First-principles data

With LAK on r²SCAN geometries, we obtain for InGaZnO4 (R3m) with Pb on 11.1% of the Ga sites (1.4×10²¹ cm⁻³) (crystal with Ga and Zn in separate layers, periodic array of neutral dopants, at the undoped r2SCAN lattice, no spin-orbit coupling) (remark: not checked against measurements) a calculated undoped host band gap of 1.981 eV.

Calculations on Be-doped GaP (F-43m, 3.9×10²⁰ cm⁻³, 1.56% of Ga sites substituted) (periodic array of neutral dopants, at the undoped r2SCAN lattice, no spin-orbit coupling) with LAK on r²SCAN geometries (remark: not checked against measurements) yield a calculated undoped host band gap of 2.251 eV.

Calculations on InAs (F-43m) with Ga on 1.56% of the In sites (2.8×10²⁰ cm⁻³) (periodic array of neutral dopants, at the undoped r2SCAN+rVV10 lattice, no spin-orbit coupling) with r2SCAN (remark: not checked against measurements) yield a calculated undoped host band gap of 0.134 eV and a calculated occupied–unoccupied gap of the doped cell on the sampled k-grid of 0.121 eV.

With r2SCAN, we obtain for InP (F-43m) with Pb on 3.12% of the In sites (6.1×10²⁰ cm⁻³) (periodic array of neutral dopants, at the undoped r2SCAN+rVV10 lattice, no spin-orbit coupling) (remark: not checked against measurements) a calculated undoped host band gap of 1.076 eV.

With r2SCAN, we obtain for MgZnO2 in space group Pmc2₁ doped to 2.6×10²¹ cm⁻³ with Ga on the Zn sublattice (12.5% of sites) (ordered alloy, periodic array of neutral dopants, at the undoped r2SCAN lattice, no spin-orbit coupling) (remark: not checked against measurements) a calculated undoped host band gap of 2.657 eV.

With HSE06 on r²SCAN geometries, we obtain for Cl-doped GaAs (F-43m, 6.9×10²⁰ cm⁻³, 3.12% of As sites substituted) (periodic array of neutral dopants, at the undoped r2SCAN lattice, site symmetry mm2, no spin-orbit coupling) (remark: not checked against measurements) a calculated undoped host band gap of 1.304 eV.

Calculations on InAlP2 (P-4m2) with Si on 12.5% of the In sites (1.4×10²¹ cm⁻³) (ordered alloy, periodic array of neutral dopants, at the undoped r2SCAN lattice, no spin-orbit coupling) with TASK on r²SCAN geometries (remark: not checked against measurements; the band edge that is followed isn't the host's outermost in this method) yield a calculated undoped host band gap of 2.574 eV.

With r2SCAN, we obtain for SiGe (F-43m) with 6.25% of the Si atoms replaced by V (1.5×10²¹ cm⁻³) (ordered alloy, periodic array of neutral dopants, at the undoped r2SCAN lattice, no spin-orbit coupling) (remark: not checked against measurements) a calculated undoped host band gap of 0.774 eV.

Calculations on AlAs:S (F-43m, [S] = 1.4×10²¹ cm⁻³, 6.25% of the As sublattice) (periodic array of neutral dopants, at the undoped r2SCAN lattice, no spin-orbit coupling) with LAK on r²SCAN geometries (remark: not checked against measurements) yield a calculated undoped host band gap of 2.167 eV.

With r2SCAN, we obtain for Si3Ge (P-4m2) doped with beryllium to 7.5×10²⁰ cm⁻³ (6.25% of the germanium sites) (ordered alloy, periodic array of neutral dopants, at the undoped r2SCAN lattice, no spin-orbit coupling) (remark: not checked against measurements) a calculated undoped host band gap of 0.553 eV.